Simulation summary

orthorhombic Ta2Mo4BC3 (space group Amm2) was studied in PET-MAD-S 1.6 (machine-learned potential) (remark: doubtful: the cell and its end members may not have kept one structure), where its energy of mixing from TaMo2B2 and TaMo2C2 in the P4/mbm structure equals 30.75 meV/atom.